Computed values

Q: What does DFT (PBEsol) give for GaAl4N5 [R3m]?
A: The E_f is -1.3 eV per atom.